Computed values

When Rb2K2MgP2 (R-3m, no. 166) is calculated with hybrid DFT (HSE06), the calculated band gap Eg is 1.11 eV.

We ran r2SCAN+rVV10 on Al5AsO9 (P-3, no. 147) and found that its calculated band gap Eg is 4.63 eV.

When PbHgSiS4 (I-4) is calculated with hybrid DFT (HSE06), the calculated band gap Eg is 2.33 eV.

We ran DFT (r2SCAN) on Ra2CuCd (Pmmm, no. 47) and found that its calculated band gap Eg is 0.00 eV.